{"compound": "K2Sb2SSe3", "space_group": "P1", "method": "HSE06", "heat of formation [eV/atom]": -0.78}
{"compound": "tetragonal Ti8Ru3Cu5", "space_group": "P4mm", "method": "optB86b-vdW", "remark": "doubtful: it includes the strain energy of another functional's geometry", "heat of formation [eV/atom]": -0.17}
{"compound": "trigonal Tl3ClBr2", "space_group": "P-3m1", "method": "LDA", "remark": "doubtful: it includes the strain energy of another functional's geometry", "heat of formation [eV/atom]": -0.92}
{"compound": "orthorhombic ZrRhPdPt", "space_group": "Pmmm", "method": "PBEsol", "heat of formation [eV/atom]": -0.89}
{"compound": "tetragonal Sc4Rh8Zn2CdGa", "space_group": "I4/mmm", "method": "r2SCAN", "heat of formation [eV/atom]": -0.84}
{"compound": "trigonal B6P3BiSb2", "space_group": "P3m1", "method": "r2SCAN", "heat of formation [eV/atom]": 0.20}
{"compound": "tetragonal TaFe6Zn", "space_group": "P4/mmm", "method": "PET-OMat-S (machine-learned potential)", "heat of formation [eV/atom]": 0.00}
{"compound": "trigonal MgZn2O3", "space_group": "P-3m1", "method": "TPSS", "remark": "doubtful: it includes the strain energy of another functional's geometry", "heat of formation [eV/atom]": -1.85}
{"compound": "Co6Pd2Sn3Sb", "space_group": "Pmm2", "method": "HSE06", "remark": "doubtful", "heat of formation [eV/atom]": -0.11}
{"compound": "monoclinic C4Br6", "space_group": "C2/m", "method": "LDA", "heat of formation [eV/atom]": 0.24}
{"compound": "orthorhombic AgAuIn4", "space_group": "Ama2", "method": "r2SCAN+SOC", "remark": "doubtful: it includes the strain energy of another functional's geometry", "heat of formation [eV/atom]": -0.08}
{"compound": "tetragonal Ti7Ni", "space_group": "I4/mmm", "method": "r2SCAN", "heat of formation [eV/atom]": 0.01}
{"compound": "monoclinic Y3Se2S2", "space_group": "C2/m", "method": "r2SCAN", "heat of formation [eV/atom]": -2.24}
{"compound": "monoclinic Cd3ZnSe3Te", "space_group": "Pm", "method": "r2SCAN", "heat of formation [eV/atom]": -0.72}
{"compound": "tetragonal GeSn2Zn3O6", "space_group": "P4mm", "method": "r2SCAN+rVV10", "heat of formation [eV/atom]": -1.29}
{"compound": "trigonal W4IrRhAl6", "space_group": "P-3m1", "method": "PBEsol", "heat of formation [eV/atom]": -0.32}